First-principles data

Calculations on a (100)-oriented surface of R-niobia (6.5-Å-thick slab) with GGA-PBE yield an avg. NN distance rNN of 1.870 angstrom, an extent of the slab's atomic coordinates along the surface normal of 4.618 angstrom and a separation of the closest pair of atoms of 1.810 angstrom.